| Crystal | Space group | Case | Functional | Remark | Result |
|---|---|---|---|---|---|
| α-cristobalite SiO2(101) with 4.9 Si-CH3 per nm² | - | O atom (in O3; bonded to O, and to C of the surface) of reacted O3 (turned into CH3O3 (with CH3 from the slab, on Si)), coverage 0.61 per nm² | r2SCAN on r2SCAN+rVV10 geometries | other products may be lower; less sure, as electrons probably drifted into a level that the hole pulls down | atoms-in-molecules (AIM) charge on O with the core vacancy present and its charge counted -0.30 e; Bader electrons gained by the adsorbate upon core-hole creation (overestimates the charge transfer) 0.36 |
| monoclinic hafnium oxide | - | Ir atom occupying a Hf lattice site, charge -1, atom: O with 3 Hf at 2.06 to 2.11 Å, 2.9 Å from the defect | DFT-r2SCAN | - | ground-state q_Bader(O) -1.29 e; shift in the QTAIM atomic charge of O from its value in the defect-free crystal 0.06 e |
| monoclinic IGZO (InGaZnO4) | P2/m, monoclinic | Se atom occupying an O lattice site, Ga and Zn ordered in rows, charge 0, on the O site with 1 Ga at 1.94 Å and 3 In at 2.21 to 2.23 Å, atom: O with 2 Ga at 1.90 to 1.92 Å and 2 Zn at 2.05 Å, 4.2 Å from the defect | DFT-r2SCAN | - | ground-state q_Bader(O) -1.31 e; shift in the QTAIM atomic charge of O from its value in the defect-free crystal -0.01 e |
| surface-hydroxylated (0001) α-Al2O3 (areal density of bridging OH = 15.3 nm⁻²) | - | surface O atom (bonded to Al, and to Mo of the adsorbate; 0.6 Å above the adsorbate-free surface's top heavy atom) beside the adsorbed product of the step O-H* + MoF6 → O-MoF5* + HF, adsorbed at a surface density of 0.73 × 10¹⁴ per cm² | r2SCAN on r2SCAN+rVV10 geometries | the product may have lower forms | ground-state partial charge on O from Bader analysis -1.01 e |